Simulation summary

When Ag2CdSiS4 (Pmn21) is calculated with DFT (PBEsol) (remark: doubtful), the average high-frequency dielectric constant is 6.823 and the static refractive index n(0) averaged over directions is 2.612.